DFT results

crystal & case & theory & remark & result \\
\hline
amorphous hydrogenated silicon with 10 at.% hydrogen content (simulated as H₁₂Si₁₀₈) & reaction Si-H + H2S → Si-SH + H2 of one molecule with one Si-H bond, representative 1.49 Å Si–H bond, attacked Si with 2 H + 2 Si neighbours, leaving H with 1 Si & r2SCAN+rVV10 & barely checked against measurements; a learned potential made the glass; probably about 0.2 eV too low, to judge by coupled cluster on molecules & activation barrier (from the molecule's lowest state beside the bond) 1.44 eV \\
amorphous Al₂O₃ with no adsorbates or capping groups & etch step SF4(g) → F (on 1 Al) + SF3 (on 1 O) (SF4 breaking its S-F bond), 1.11 nm² slab model & r2SCAN+rVV10 & not checked against measurements; no saddle was found; one patch of a glass that a learned potential made; the barrier from the intact adsorbed state is unknown & activation barrier (from the start of the path) 0.00 eV \\
H-terminated Si(111) (one H per surface Si atom) & etch step (*Si)2SiI2 + HI(g) → (*Si)SiI3 + *SiH (HI breaking the Si-Si back bond; once the site has reacted with 1 HI), 1.15 nm² slab model & rev-vdW-DF2//r2SCAN+rVV10 & r2SCAN+rVV10 missed its lab check on barriers; a higher saddle may lie on the way; other bonds change too & activation barrier (from the adsorbed state) 1.62 eV; transition-state energy (relative to the separated reactants) 1.34 eV; reverse barrier (from an intermediate) 1.07 eV; overall barrier (largest rise from any state to a later one) 1.62 eV \\
otherwise H-terminated InN(0001) & reaction Ga(CH3)3(g) + NH2* → NH(Ga(CH3)2)* + CH4(g) (exchange with a surface group; the two bonds swap partners) at a surface In atom, three out of four top-layer atoms carry H, as does an In next to the site, 1.30 nm² simulation cell & rev-vdW-DF2//r2SCAN+rVV10 & not checked against measurements; other bonds change too; the surface rearranged as it relaxed & activation barrier (from the start of the path) 1.99 eV; transition-state energy (relative to the separated reactants) 0.61 eV; reverse barrier (from the adsorbed products) 1.32 eV \\
α-cristobalite SiO₂(101) surface with 4.9 single silanol groups/nm² & reaction O-Si(SiCl3)Cl2* + H2O + NH3 → O-Si(SiCl3)Cl(OH)* + NH3·HCl (co-reactant's ligand exchange; following O-H* + Si2Cl6 → O-Si(SiCl3)Cl2* + HCl; the grafted Si is bonded to one O of the surface; SiCl3 = trichlorosilyl), lateral cell size 1.63 nm² & HSE06-D3(BJ)//r2SCAN+rVV10 & r2SCAN+rVV10 missed its lab check on barriers & activation barrier (from the adsorbed state) 0.23 eV; transition-state energy (relative to the separated reactants) -1.04 eV; reverse barrier (from the adsorbed products) 1.17 eV \\
AlN(10-10) with every surface Al capped by one NH₂ and every surface N by one H & reaction N-H* + Si2Cl6 → N-Si(SiCl3)Cl2* + HCl (first ligand exchange; SiCl3 = trichlorosilyl), lateral cell size 0.93 nm² & RPBE//r2SCAN+rVV10 & r2SCAN+rVV10 missed its lab check on barriers; the saddle may be that of another motion & activation barrier (largest rise from a minimum to a saddle) 0.34 eV; transition-state energy (relative to the separated reactants) 0.95 eV; reverse barrier (largest rise from a minimum to a saddle) 1.02 eV; overall barrier (largest rise from any state to a later one, desorption included) 0.95 eV \\
amorphous HfO2 with 6.7 OH per nm² & etch step *Hf + *OH + HCl(g) → *Hf-Cl + H2O(g) (HCl turning OH into H2O), 1.19 nm² cell & HSE06-D3(BJ)//r2SCAN+rVV10 & not checked against measurements; a barrierless path may exist; a higher saddle may lie on the way; a lower path may exist; one patch of a glass that a learned potential made; the saddle covers only a later part of the step & activation barrier (from the start of the path) 0.02 eV; transition-state energy (relative to the separated reactants) -0.58 eV \\
amorphous Zr2Al2O7 & reaction Zr-O + NH3 → Zr-NH2 + H-O of one molecule with one Zr-O bond, at one 2.17 Å bond picked as typical, with the attacked Zr bonded to 7 O, and the leaving O to 1 Al and 2 Zr at angles of 97° and 107° to the bond & PBE0-D3(BJ) on r2SCAN+rVV10 geometries & barely checked against measurements; a learned potential made the glass; other bonds change too; probably about 0.2 eV too low, to judge by coupled cluster on molecules; the search is unsure in glasses with a metal; includes the molecule's move from another atom, where it may react more easily; the attacked bond doesn't fully break & activation barrier (from the molecule's lowest state beside the bond) 2.06 eV \\
Ge(100)(2×1) with two H atoms per dimer (one on each Ge) & etch step (*Ge)2(*GeH)Ge• + CCl4(g) → (*Ge)2(*GeH)GeCl + CCl3(g) (the dangling bond taking Cl from CCl4), 1.28 nm² slab model & rev-vdW-DF2//r2SCAN+rVV10 & r2SCAN+rVV10 missed its lab check on barriers; semilocal DFT tends to lower or remove radicals' barriers & activation barrier (from the adsorbed state) 0.00 eV; transition-state energy (relative to the separated reactants) -0.32 eV; reverse barrier (from the adsorbed products) 0.64 eV; overall barrier (largest rise from any state to a later one, desorption included) 0.23 eV \\
otherwise clean AlAs(110) & reaction CH3* → CH2* + H* (decomposition of an adsorbed fragment; the group's H moves to a surface Al atom that is two bonds from its site, and its C atom bonds to a surface As atom that is bonded to its site) at two bonded surface atoms (Al-CH3 and As-H), 1.36 nm² cell & rev-vdW-DF2//r2SCAN+rVV10 & r2SCAN+rVV10 missed its lab check on barriers & activation barrier 2.85 eV; reverse barrier 1.63 eV \\
hydroxylated wz-ZnO(10-10) surface bearing 3.0 terminal and 3.0 bridging OH plus 3.0 H₂O per nm² & reaction O-H* + SiH3(NiPr2) → O-SiH3* + HNiPr2 (first ligand exchange), lateral cell area of 1.34 nm² & HSE06-D3(BJ)//r2SCAN+rVV10 & r2SCAN+rVV10 missed its lab check on barriers; a higher saddle may lie on the way; a lower path may exist; the saddle covers only a later part of the step; the saddle may be that of another motion & activation barrier (from an intermediate) 0.26 eV; transition-state energy (relative to the separated reactants) -0.56 eV \\
(001)-(2×1) surface of Si, clean away from the reaction site & reaction CH3* + H* → CH4(g) (recombinative desorption) at facing atoms of two dimer rows (Ge-CH3 and Ge-H), lateral cell area of 2.36 nm² & rev-vdW-DF2//r2SCAN+rVV10 & r2SCAN+rVV10 missed its lab check on barriers; a bare dimer is flat rather than buckled in some state; a state with two lone dangling bonds may have a lower, spin-polarized form & activation barrier 1.97 eV \\
HfF₄ (amorphous) & ligand transfer F* + SiHCl(CH3)2 → H* + SiFCl(CH3)2, which hands H to a top Hf atom (originally bonded to 6 F), A = 1.39 nm² per surface cell & rev-vdW-DF2//r2SCAN+rVV10 & r2SCAN+rVV10 missed its lab check on barriers; one site of one small amorphous model & activation barrier (from the adsorbed state) 1.22 eV; transition-state energy (relative to the separated reactants) 0.53 eV; reverse barrier (from the adsorbed products) 0.20 eV; overall barrier (largest rise from any state to a later one, desorption included) 1.59 eV \\
otherwise H-saturated Ge(001)(2×1) & reaction SnCl4(g) → SnCl3* + Cl* (dissociative adsorption; SnCl3 goes to the Sn atom and Cl to the Ge atom) at neighbouring atoms of two dimers in one row (bare Ge and bare Sn), lateral cell area of 2.56 nm² & r2SCAN+rVV10 & this method missed its lab check on barriers; no saddle was found & activation barrier (from the start of the path) 0.00 eV \\
monolayer MoS2, with one top S in 16 missing & reaction AlMe3 → AlMe2* + Me* (dissociative adsorption), lateral cell area of 1.40 nm² & HSE06-D3(BJ)//r2SCAN+rVV10 & r2SCAN+rVV10 missed its lab check on barriers; a spin crossing wasn't calculated; a structure isn't fully relaxed; its electronic state is in doubt; the path was followed in a higher electronic state & activation barrier (largest rise from a minimum to a saddle) 0.95 eV; transition-state energy (relative to the separated reactants) 0.05 eV; reverse barrier (largest rise from a minimum to a saddle) 0.20 eV; overall barrier (largest rise from any state to a later one) 0.95 eV \\
4H-SiC(0001) with one F on each top Si atom & etch step (*C)3SiF + F(g) → (*C)2SiF2 + *C• (F• breaking the Si-C back bond, from the Si side), A = 0.98 nm² per surface cell & r2SCAN+rVV10 & this method missed its lab check on barriers; on the hexagonally stacked one of this polytype's two terraces; semilocal DFT tends to lower or remove radicals' barriers & activation barrier (from the adsorbed state) 0.39 eV; transition-state energy (relative to the separated reactants) 0.31 eV; reverse barrier 1.87 eV \\